Simulation summary

Na3(N3)2F [P-3m1] | hybrid DFT (HSE06) | calculated smallest valence-to-conduction band separation at the same k-point: 5.77 eV | mass per unit volume: 2.04 g/cm³ | energy above the convex hull of competing phases: 14 meV/atom
alpha-FeO(OH) | DFT (r2SCAN) | calculated smallest valence-to-conduction band separation at the same k-point: 1.38 eV
Sb2(NH3)O3 [P31m, No. 157] | hybrid DFT (HSE06) | calculated smallest valence-to-conduction band separation at the same k-point: 3.86 eV
AgAuS [P21/m] | hybrid DFT (HSE06) | calculated smallest valence-to-conduction band separation at the same k-point: 0.85 eV | calculated band gap including spin-orbit coupling: 0.74 eV
K2HgI2F2 [I4/mmm, No. 139] | hybrid DFT (HSE06) | calculated smallest valence-to-conduction band separation at the same k-point: 3.14 eV
Cs2Cr2O7 [Cm, No. 8] | hybrid DFT (HSE06) | calculated smallest valence-to-conduction band separation at the same k-point: 4.09 eV
TaO2Br [Cmcm, No. 63] | HSE06+D3 | calculated smallest valence-to-conduction band separation at the same k-point: 2.81 eV | mass per unit volume: 7.29 g/cm³ | energy above the convex hull of competing phases: -23 meV/atom
tetragonal TlInSe2 | hybrid DFT (HSE06) | calculated smallest valence-to-conduction band separation at the same k-point: 1.10 eV [measured: smallest direct gap 1.36 eV (TlSe type, single crystal, forbidden direct transition, extrapolated to zero pressure, optical absorption)]
InSeCl [P21/m] | hybrid DFT (HSE06) | calculated smallest valence-to-conduction band separation at the same k-point: 2.39 eV
LiOH [P4/nmm, No. 129] | hybrid DFT (HSE06) | calculated smallest valence-to-conduction band separation at the same k-point: 5.82 eV | mass per unit volume: 1.41 g/cm³ [measured: density 1.46 g/cm³]
CsRbPb2F6 [R3, No. 146] | hybrid DFT (HSE06) | calculated smallest valence-to-conduction band separation at the same k-point: 5.20 eV
HgTeO3 [Pnma, No. 62] | hybrid DFT (HSE06) | calculated smallest valence-to-conduction band separation at the same k-point: 3.88 eV